According to PBE+D3, Cu6AlGa (Pmm2) (pressure: 15 GPa) has a density of states within about 0.2 eV of the Fermi level of 0.289 states/eV per atom. At the RPBE level, Ga3AsBi2 (P3m1) shows a density of states within about 0.2 eV of the Fermi level of 0.105 states/eV per atom.